Calculated properties

intermetallic MnFePtNi$_{5}$ in Immm, uniaxial [001] strain of +2% by PBEsol -> a-axis length 5.030 Å, lattice parameter b 5.030 Å, lattice constant c 7.282 Å, volumetric mass density 10.80 g/cc, average nearest-neighbor distance 2.515 Å, shortest Ni nearest-neighbour distance 2.515 Å
HfZr$_{2}$TiN$_{4}$ (hafnium zirconium titanium nitride) in C2 by PBE -> ΔH$_{f}$ -1.66 eV per atom
SnCuO$_{2}$ (tin copper oxide) in P4mm by PBE+D3(BJ) (remark: doubtful) -> cell volume per atom 15.3 Å³/atom
Sc$_{2}$Ge$_{2}$Te$_{5}$ in P$\bar{3}$m1, external pressure of 2 GPa by GLLB-SC -> m$_{e}$* 0.46 m_0